{"compound": "tetragonal Sn₄Se₄Br", "space_group": "I4/m", "method": "r²SCAN+rVV10", "volume [Å³ per atom]": 28.8}
{"compound": "monoclinic Na₂Y₂B₂TeO₁₀", "space_group": "P2₁/c", "method": "G0W0 with spin-orbit coupling", "theoretical band gap [eV]": 6.20}
{"compound": "triclinic Ga₈P₈PoSe₃₁", "space_group": "P1", "method": "HSE06 hybrid DFT", "theoretical band gap [eV]": 1.87}
{"compound": "Li4Sn3Se8", "space_group": "R-3m", "system": "(0001) surface", "method": "r2SCAN meta-GGA", "remark": "may be polar", "surface energy [J/m²]": 0.31}
{"compound": "triclinic Al₇V₂₄SbO₇₂", "space_group": "P-1", "method": "r2SCAN meta-GGA", "net moment [μB per atom]": 0.00}
{"compound": "triclinic Ca₄ZrTi₃Si₄O₂₀(11-2) surface", "space_group": "P-1", "method": "r2SCAN meta-GGA", "ionization potential [eV]": 6.73}
{"compound": "tetragonal NaIn₇Te₄Se₁₆", "space_group": "I-4", "method": "r²SCAN+rVV10", "remark": "the magnetic order is undecided", "largest atomic moment [μB]": 0.12, "magnetisation [T]": 0.03, "size of the spin polarisation at Fermi level [%]": 89}
{"compound": "tetragonal mercury cadmium oxide HgCd₄O₅(100) surface", "space_group": "I4/m", "method": "r2SCAN meta-GGA", "work function [eV]": 4.90}
{"compound": "orthorhombic cobalt scandium oxide CoSc₃O₇", "space_group": "Amm2", "method": "r²SCAN, for its lowest face", "surface energy [J/m²]": 1.04, "work function [eV]": 6.24}
{"compound": "Zr5CoSb3", "space_group": "P63/mcm", "method": "r²SCAN+rVV10", "net moment [μB per atom]": 0.00}
{"compound": "triclinic Ga₂₄WB₇N₃₂", "space_group": "P1", "method": "r2SCAN meta-GGA", "density [g/cm³]": 6.01, "energy above competing phases [meV/atom]": 268, "cohesive energy [eV/atom]": 4.80}
{"compound": "monoclinic ferric titanate", "space_group": "C2/c", "experimental value": "Fe2TiO5 (pseudobrookite, Cmcm): formation enthalpy -1753.5 kJ/mol (298 K)", "method": "r2SCAN meta-GGA", "energy of formation [eV per atom]": -2.27}